Calculated properties

[RPBE] Ti diffusing along the (10-12)[1-210] STGB of hcp Ru (remark: the same calculation in r2SCAN missed its lab check; may depend on the cell's width): migration activation energy E_m of interstitial(cy) Ti parallel to [10-1-1] = 1.38 eV